Simulation summary

electron-impact production of I⁺ from gaseous ReI with neutral Re and 2 free electrons in the final state | ωB97M-V//ωB97X-D3(BJ) (remark: not checked against measurements; includes a large, rough spin-orbit shift; a ground state's spin is unsure) | thermochemical onset at 0 K: 12.02 eV
interstitial molecular O2 in amorphous In-Ga-Zn-O with In:Ga:Zn of 3:1:1, at a site beside a void where it rests at charge 0 as a triplet O2 molecule, with O bonded to no metal, and O bonded to In at 2.61 Å | HSE06 (remark: a learned potential made the glass; not checked against measurements, and a related check on crystals missed; one site in one model) | (0/2-) CTL below the CBM: 0.12 eV | (0/-) CTL below the CBM: 0.38 eV | (-/2-) CTL below the CBM: -0.14 eV
clean Si(001)-2×1, reaction AsH2C(CH3)3(g) → AsHC(CH3)3* + H* (dissociative adsorption) at neighbouring atoms of two dimers in one row (bare Si and bare Si), 2.36 nm² cell | r2SCAN+rVV10 (remark: the path was followed in a higher electronic state) | ZPE(product) − ZPE(separated reactants): 0.02 eV
RuCpEt(CO)2 adsorbed on bare β-Mo2N(001), coverage 0.69 per nm², intact | r2SCAN+rVV10 (remark: partly dissociated, with a bond stretched by over 18%; the surface is metastable, as it has a lower form) | surface deformation energy: 1.66 eV | deformation energy of the adsorbate: 6.48 eV | interaction energy (E_int) of the distorted fragments, adsorbate and surface: -11.59 eV | nonlocal dispersion component of E_ads: -1.19 eV
bare Cu(111), Si2Cl6 adsorbed, 0.88 nm² cell | r2SCAN+rVV10 (remark: a lower, reacted state exists) | E_ads of the molecule (negative = bound): -0.68 eV
clean (2×1)-reconstructed Si0.75Ge0.25(001) under −1.0% epitaxial strain, matched to Si, reaction As (adatom) + Si (top layer) → As (top layer) + Si (adatom) (an adatom's exchange into the top layer), 2.36 nm² cell | RPBE//r2SCAN+rVV10 (remark: not checked against measurements; a bare dimer is flat rather than buckled in some state; one random arrangement of the alloy) | reaction energy ΔE: 0.06 eV | ΔE_r to the product at the lowest-energy site found: -0.29 eV
Cu2O(100) with 5.6 bridging OH/nm² (model of native copper oxide), reaction O-H* + HfCp2Cl2 → O-Hf(C5H5)Cl2* + CpH (HfCp2Cl2 = dichlorobis(cyclopentadienyl)hafnium), 1.43 nm² cell, gas at 10 Pa | transition-state theory on r2SCAN+rVV10 (remark: this method missed its lab check on sticking probabilities; with estimated vibrations) | base-10 logarithm of the per-site net rate in s⁻¹ at 150 °C, assuming no competing reactions: -2.5 | base-10 logarithm of the per-site net rate in s⁻¹ at 250 °C, assuming no competing reactions: -2.3 | base-10 logarithm of the per-site net rate in s⁻¹ at 350 °C, assuming no competing reactions: -2.2 | base-10 logarithm of the per-site net rate in s⁻¹ at 450 °C, assuming no competing reactions: -2.1
ZB indium phosphide, O_P-H_i associate, in its lowest form at each charge | HSE06 | defect relaxation volume in charge state +2 at E_F = E_VBM: 12.9 Å³ | trace of the relaxation volume tensor for q = +2, E_F at the CBM: 41.3 Å³ | biaxial strain coefficient of the defect formation energy ((001) plane, tensile positive), lowest value over all orientations, charge state +2, Fermi energy at the valence-band edge: -70 meV/% | biaxial strain coefficient of the defect formation energy ((001) plane, tensile positive), highest value over all orientations, charge state +2, Fermi energy at the valence-band edge: -16 meV/% | rate of change of the formation energy with uniaxial-stress tensile strain along [110], q = +2, Fermi energy at the valence band edge, lowest value over orientations: -38 meV/% | max ∂E_form/∂ε for [110] uniaxial stress, tension positive, maximum taken over orientations, charge state q = +2, ε_F = VBM: 17 meV/%
oxygen vacancy in amorphous In–Ga–Zn–O (In:Ga:Zn = 4:2:3) | HSE06 (relaxed in HSE06) (remark: a learned potential made the glass; not checked against measurements) | std. dev. over samples of the long-range hopping barrier from the deepest site, charge +2: 0.19 eV
vacancy-compensated Ge-doped zinc-blende GaN (Ge on 6.25% and vacancies on 2.08% of cation sites), stress-free, one quasi-random Ga44Ge3N48 cell | HSE06 on r2SCAN+rVV10 geometries (remark: this method missed its lab check) | calculated band gap E_g (counting any defect levels): 2.1 eV
monoclinic hafnium oxide (P2_1/c), Cu_Hf, charge +1, spin 1, about C1 symmetry, nucleus: O with 3 Hf at 2.07 to 2.17 Å and 1 O at 2.30 Å, 4.97 Å from the atom with the most spin | r2SCAN on HSE06 geometries (remark: a lower, rearranged state exists; the ground state is unsure; in a test radical the isotropic part was over 25% off the all-electron value) | ¹⁷O isotropic hyperfine coupling constant: -26.7 MHz | oxygen-17 anisotropic hyperfine constant b, defined by A∥ = a + 2b: -20.2 MHz
O interstitial near the amorphous Al2O3/amorphous InGa3Zn2O8 interface, 6.4 Å into the amorphous InGa3Zn2O8 from interface 2, bonded to 1 O at charge +2, bonded to 1 Ga + 2 In + 1 Zn at charge -2, Fermi level at the VBM of amorphous InGa3Zn2O8, against O2 molecules | r2SCAN (remark: one site in one model; the defect moves or rebonds away from this site; not checked against measurements) | formation energy of the 0 charge state: 0.79 eV | formation energy of the -1 charge state: 1.71 eV | formation energy of the -2 charge state: 2.02 eV
amorphous InGaZnO4 (quenching rate = 3 K/ps) with one O atom replaced by F, charge +1, as a fluoride ion, with F bonded to Zn at 2.03 Å, In at 2.12 Å | r2SCAN (remark: a learned potential made the glass) | maximum harmonic wavenumber ν̃_max of the defect atoms, host held fixed: 408 cm⁻¹ | q_Bader of that F: -0.80 e
the gas-phase reaction CHCCHCHCCH → CHCCHCHCC + H | r2SCAN+rVV10//PBE0-D3(BJ) (remark: not checked against measurements) | 298 K enthalpy of reaction: 508.8 kJ mol⁻¹
a-SiO2 with 4.1 OH/nm², etch step (*O)SiF3 + HF(g) + HF(g) → *OH + HF(g) + SiF4(g) (HF breaking the last Si-O back bond, with a second HF as the proton's relay; once the site has reacted with 1 HF), at a site where one Si atom starts bonded to F at 1.56, F at 1.57, F at 1.57, O at 1.59 Å, 1.45 nm² cell | transition-state theory on r2SCAN+rVV10 (remark: this method missed its lab check on barriers; one patch of a glass that a learned potential made; one site of one small amorphous model; the surface is metastable, as it has a lower form) | log10(k/s⁻¹) from the adsorbed state at 25 °C: -8.3 | log10(k/s⁻¹) from the adsorbed state at 250 °C: 0.4 | log10(k/s⁻¹) from the adsorbed state at 600 °C: 5.0
isolated neutral V–Br atom pair, lowest electronic state found, head-on collision, by centre-of-mass energy | scalar-relativistic MP2 (remark: not checked against measurements; less sure, as one determinant describes the pair poorly) | distance of closest approach at 1 eV: 1.752 angstrom | distance of closest approach at 3 eV: 1.677 angstrom | distance of closest approach at 10 eV: 1.515 angstrom
SiHMe3 adsorbed on a free sheet of graphene, coverage 0.77 per nm², intact | r2SCAN+rVV10 | surface deformation energy: 0.00 eV | deformation energy of the adsorbate: 0.00 eV | interaction energy (E_int) of the distorted fragments, adsorbate and surface: -0.32 eV | nonlocal dispersion component of E_ads: -0.23 eV
electron-impact fragmentation of SbCl5 gas into the cation SbCl4⁺ and the atomic anion Cl⁻ | ωB97M-V//ωB97X-D3(BJ) (remark: not checked against measurements) | thermochemical onset at 0 K: 7.00 eV
single Y atom on freestanding h-BN monolayer with a 21.8° tilt grain boundary of pentagon-heptagon (5-7) pairs containing B-B bonds, where it lands from above | r2SCAN+rVV10 | Bader charge of Y: 1.04 e | atomic moment of yttrium by Hirshfeld analysis: 0.86 μB | net spin moment: 1 μB | nearest-neighbour Y–B distance: 2.38 angstrom | nearest-neighbour Y–N distance: 2.59 angstrom
Si dangling bond bonded to two O atoms and one Si atom near the interface between SiO2 and Si(001) in model 2, 0.9 Å into the amorphous SiO2 from interface 1, total charge 0, reaction: Si-H → H in one of that atom's back bonds | HISS (remark: one path at one site in one model; the bonds that change differ from those named; the same calculation in HSE06 missed its lab check) | reaction energy: 1.29 eV
reaction Co(iPr-dad)2(g) + 1/2 Si2H6(g) → CoSi(s) + 2 CH3CH(CH3)NCCHNC(CH3)CH3(g) + 7/2 H2(g), iPr-dad: 1,4-diisopropyl-1,4-diazabutadiene | r2SCAN+rVV10//rev-vdW-DF2 (remark: this method missed its lab check, putting depositions too far uphill) | electronic contribution to the reaction energy: 3.06 eV | ΔG_rxn (200 °C, each gas at 1 bar): -0.40 eV | ΔG_rxn (300 °C, each gas at 1 bar): -1.00 eV | ΔG_rxn (400 °C, each gas at 1 bar): -1.60 eV
(Be, Ge)-codoped w-AlN with Be on 8.33% and Ge on 8.33% of cation sites, stress-free, one quasi-random Al40Be4Ge4N48 cell, single domain | LDA (remark: not checked against measurements) | elastic stiffness constant C11: 392 GPa | elastic stiffness constant C12: 139 GPa | elastic stiffness constant C13: 110 GPa | elastic stiffness constant C33: 365 GPa | elastic stiffness constant C44: 114 GPa
polar orthorhombic (Pca21) ZrO2, (101) film at +1% biaxial strain, single domain, axis 1 the long one and 3 along the polarization as counted from fluorite | PBEsol (remark: not checked against measurements) | elastic stiffness constant C44: 78 GPa | elastic stiffness constant C55: 78 GPa | elastic stiffness constant C66: 113 GPa
single Ni atom on freestanding pristine monolayer MoTe2 in the 1H phase | RPBE on r2SCAN+rVV10 geometries (remark: not checked against measurements) | penetration barrier through the sheet from the landing site: 0.29 eV